Formula & Space group & Case & Functional & Remark & Cu 2p core-level binding energy shift relative to substitutional Cu on the Hf site in charge state -3 [eV] \\
\hline
monoclinic HfO2 & P21/c & Zr on Hf's site next to interstitial Cu, charge -1, atom: Cu with 4 O at 1.95 to 2.38 Å, 4 Hf at 2.54 to 2.81 Å and 1 Zr at 2.58 Å, part of the defect & PBEsol ΔSCF on r2SCAN geometries & such values missed their lab check, which had only other elements & 2.29 \\